Within r2SCAN on r2SCAN+rVV10 geometries, a surface O atom (bonded to Si; accepting an H bond from N, accepting an H bond from O; 0.4 Å below the adsorbate-free surface's top heavy atom) beside reacted SiMe3(NEt2) (turned into C7H20NSi (with H from the slab, with no bond to the surface)) on amorphous SiO2 surface at a coverage of 4.1 OH per nm² (surface coverage 0.69 nm⁻²) (remark: one small patch, and a learned potential made the glass; the surface is metastable, as it has a lower form; other products may be lower) is found to have a Bader charge of O (ground state) of -1.52 e and a Bader charge of O (with the core hole, counting its charge) of -0.85 e. Within r2SCAN on r2SCAN+rVV10 geometries, a surface O atom (bonded to H and 2 Zn; donating an H bond to O; 0.2 Å above the adsorbate-free surface's top heavy atom; one of 2 alike) beside the adsorbed product of the step OH* + MeSO3H → O3SMe* + H2O on hydroxylated wurtzite ZnO(0001) (5.6 bridging OH/nm²) (surface coverage 0.92 nm⁻²) (remark: the slab has an unscreened polarization field; the product may have lower forms) is found to have a Bader charge of O (ground state) of -1.30 e and a Bader charge of O (with the core hole, counting its charge) of -0.80 e. Within r2SCAN on r2SCAN+rVV10 geometries, a surface O atom (bonded to H and 2 Al, and to Ti of the adsorbate; donating 2 H bonds to O; level with the adsorbate-free surface's top heavy atom; O-Al 1.89 to 2.00 Å, O-adsorbate Ti 2.12 Å) beside the adsorbed product of the step O-H* + TiCl4 → O-TiCl3* + HCl on hydroxylated α-Al2O3(0001) slab carrying 15.3 bridging OH groups per square nanometer of surface (surface coverage 0.73 nm⁻²) (remark: the product may have lower forms) is found to have a Bader charge of O (ground state) of -1.47 e and a Bader charge of O (with the core hole, counting its charge) of -0.92 e. Within r2SCAN on r2SCAN+rVV10 geometries, a surface O atom (bonded to H and Hf, and to Ga of the adsorbate; donating an H bond to O; 1.3 Å below the adsorbate-free surface's top heavy atom) beside intact adsorbed GaMe3 on amorphous HfO2 surface at a coverage of 6.7 OH per nm² (surface coverage 0.84 nm⁻²) (remark: one small patch, and a learned potential made the glass) is found to have a Bader charge of O (ground state) of -1.35 e and a Bader charge of O (with the core hole, counting its charge) of -0.83 e. Substitutional lithium on the zinc site next to substitutional magnesium on the zinc site (Li_Zn–Mg_Zn) in IGZO (P2/m) (Ga and Zn ordered in rows, charge -1, atom: O with 2 Ga at 1.87 Å, 1 Li at 2.03 Å and 1 Mg at 2.15 Å, 2.0 Å from the defect) was studied in r2SCAN meta-GGA, where its Bader charge of O (ground state) equals -1.37 e and its change in the Bader charge of O (from the perfect crystal) equals -0.07 e. A surface O atom (bonded to H and Zr, and to Si of the adsorbate; 0.9 Å above the adsorbate-free surface's top heavy atom) beside reacted SiHCl3 (split into Cl2HSi (on O and Zr) and Cl (on Zr)) on hydroxylated monoclinic ZrO2 (-111) facet with 4.5 μ-OH groups per nm² (surface coverage 0.75 nm⁻²) was studied in r2SCAN on r2SCAN+rVV10 geometries (remark: other products may be lower), where its Bader charge of O (ground state) equals -1.45 e and its Bader charge of O (with the core hole, counting its charge) equals -0.90 e. Within r2SCAN on r2SCAN+rVV10 geometries, an O atom (in Cl3MoO; bonded to Mo) of reacted MoOCl4 (split into Cl3MoO (on O and Ru) and Cl (on Ru)) on Ru(0001), with a quarter layer of O in hcp hollows (2×2) (coverage 0.99 per nm²) (remark: other products may be lower) is found to have a Bader charge of O (ground state) of -0.76 e, a Bader charge of O (with the core hole, counting its charge) of -0.56 e and an adsorbate's gain of Bader electrons with the core hole (which overstates the charge transfer) of 0.88. Substitutional zinc on the titanium site (Zn_Ti) in antiferrodistortive STO (charge -2, atom: O with 1 Ti at 1.83 Å, 1 Zn at 2.05 Å and 4 Sr at 2.59 to 2.88 Å, 2.0 Å from the defect) was studied in r2SCAN meta-GGA, where its Bader charge of O (ground state) equals -1.29 e and its change in the Bader charge of O (from the perfect crystal) equals 0.02 e. Within r2SCAN meta-GGA, an O atom (bonded to 1 Ta at 1.85 Å and 1 Ti at 1.93 Å with an angle of 107°; 2.0 Å into the amorphous Ta2O5 from the electrode's outer plane) in a stack of amorphous Ta2O5 between TiN(001) electrodes (remark: one small model of the interface) is found to have a Bader charge of O (ground state) of -1.12 e and a gain of electrons on the atom with a core hole (in the bands within about 1 eV of the Fermi level) of -0.01. Si on In's site in bixbyite In2O3 (Ia-3) (charge +1, on the In site with 6 O at 2.18 Å, atom: O with 1 Si at 1.86 Å and 3 In at 2.22 to 2.31 Å, 1.9 Å from the defect) was studied in r2SCAN meta-GGA, where its Bader charge of O (ground state) equals -1.40 e and its change in the Bader charge of O (from the perfect crystal) equals -0.11 e. Substitutional fluorine on the oxygen site next to an oxygen vacancy defect (F_O–Vac_O) in ordered Hf0.5Zr0.5O2 (Pc) (polar orthorhombic polymorph, Hf/Zr ordered in alternate (001) layers, net charge -3, O sites with coordination shells [2 × Hf at 2.04–2.13 Å + 1 × Zr at 2.17 Å] and [2 × Zr at 2.04–2.16 Å + 1 × Hf at 2.13 Å]) was studied in r2SCAN meta-GGA, where its Bader charge of O (one atom 3.9 Å from the defect's centre) equals -1.33 e, its Bader charge of O (one atom 4.2 Å from the defect's centre) equals -1.33 e, its Bader charge of O (one atom 4.5 Å from the defect's centre) equals -1.34 e and its Bader charge of O (one atom 5.2 Å from the defect's centre) equals -1.34 e. Within r2SCAN on r2SCAN+rVV10 geometries, a surface O atom (bonded to Ir, and to C and Al of the adsorbate; 0.9 Å above the adsorbate-free surface's top heavy atom) beside reacted AlMeCl2 (split into AlCl2 (on Ir and O) and CH3 (on O)) on O-covered Ir(111) (0.25 ML, fcc sites, 2×2) (surface coverage 0.98 nm⁻²) (remark: other products may be lower) is found to have a Bader charge of O (ground state) of -1.26 e and a Bader charge of O (with the core hole, counting its charge) of -0.79 e.